Computed values

Q: What does r2SCAN ΔSCF on r2SCAN+rVV10 geometries give for a Si atom (in C6H15O3Si; bonded to 3 O, and to O of the surface) of the adsorbed product of the step O-H* + Si(OEt)4 → O-Si(OEt)3* + EtOH on am-SiO2 with a surface OH concentration of 4.1 per nm² (coverage 0.69 per nm²) (remark: its lab check passed, but had no case like this; one small patch, and a learned potential made the glass; the surface is metastable, as it has a lower form; the product may have lower forms)?
A: The EB(Si 2p3/2) (adsorbate-free surface E_vac = 0, calibrated to one experimental line) is 108.06 eV, the Si 2p3/2 chemical shift referenced to the substrate's own Si 2p3/2 line is -0.80 eV, the initial-state Si 2p3/2 chemical shift referenced to the substrate signal is -0.89 eV and the final-state contribution to the Si 2p3/2 core-level shift relative to the substrate peak is 0.09 eV.

Q: What does LDA on rescaled PBEsol geometries give for the open step edge parallel to [11-2] between (111) terraces of ScAl3 (L12 structure, unreconstructed, one layer high, from the vicinal (243) surface with terraces 8.6 Å wide, lowest-energy edge termination in PBEsol at midway chemical potentials, whose least coordinated atom is Sc with 6 neighbours, with 0.33 more Sc atoms per period than the crystal and its terraces would have) (remark: such dipoles came out smaller than the few measured ones)?
A: The step-induced dipole moment μ per edge repeat (μ > 0 lowers the work function) is 1.354 D.

Q: What does detailed balance with unit sticking on optB88-vdW//rev-vdW-DF2 give for ZnI2 adsorbed on Cu(111) (remark: the same calculation in rev-vdW-DF2 missed its lab check on binding energies; an adsorbate has partly split; close to its periodic image, so may depend on the cell's size; some starts fell apart, so it may be short-lived)?
A: The log10 of the rate constant for desorption in s⁻¹ at 200 °C is -4.1, the log10 of the rate constant for desorption in s⁻¹ at 300 °C is -0.7 and the log10 of the rate constant for desorption in s⁻¹ at 400 °C is 1.6.

Q: What does B2GP-PLYP-D3(BJ)//ωB97X-D3(BJ) give for the gas-phase ion-pair formation e⁻ + Ni(O2CH) → Ni⁺ + O2CH⁻ + e⁻ (remark: not checked against measurements)?
A: The minimum energy thermochemically required for the reaction at 0 K is 8.26 eV.

Task: estimate the r²SCAN result for a periodically ordered alloy containing 1 Sn_Si per 16 Si lattice sites in Si (Fd-3m) (neutral Si15Sn cell of symmetry F-43m, in shear on (111) along [11-2], other stresses relaxed).
Answer: volume strain εV under 40.2% applied shear strain -6.2 % and volume strain εV under 42% applied shear strain -6.9 %

Q: What does RPBE + transition-state theory with r2SCAN vibrations give for AlZr3 (Pm-3m) (0.2 at.% excess Zr) (remark: the same calculation in r2SCAN missed its lab check on diffusion in compounds; leaves out a mechanism that could be faster; a lower path may exist)?
A: The local Arrhenius slope −kB ∂ln D/∂(1/T) at 300 °C for net-transport, non-tracer D of whole formula units is 3.66 eV, the lg(D/(cm²/s)) for net, non-tracer transport of entire formula units, T = 100 °C is -49.8, the lg(D/(cm²/s)) for net, non-tracer transport of entire formula units, T = 300 °C is -32.9 and the lg(D/(cm²/s)) for net, non-tracer transport of entire formula units, T = 400 °C is -27.9.

Task: estimate the r2SCAN-D4//ωB97X-D3(BJ) result for the gas-phase ion-pair formation e⁻ + OSiMe3 → Si(O)Me2⁺ + CH3⁻ + e⁻ (parent molecule: trimethylsiloxyl radical) (remark: not checked against measurements).
Answer: minimum energy thermochemically required for the reaction at 0 K 10.45 eV

Task: estimate the HSE06 on r2SCAN geometries result for an In atom (neighbours O at 2.13, 2.13, 2.20, 2.24, 2.25 and 2.26 Å; nearest metal Zn at 2.92 Å; 3.12 Å from the defect) at interstitial H (charge 0; as H on metal; nearest metals In at 2.4 Å, Zn at 2.7 Å, Zn at 2.8 Å, Zn at 3.0 Å and In at 3.1 Å) in amorphous phase of In-Ga-Zn-O with 3:1:2 cation stoichiometry (remark: a learned potential made the glass; the structure isn't a minimum in HSE06; this form is never the stable one in HSE06).
Answer: s-like net spin within the atom's PAW radius -0.001 electrons, on-site p spin magnetisation within the PAW radius -0.001 electrons and net spin of d character in the atom's projector augmented-wave sphere 0.000 electrons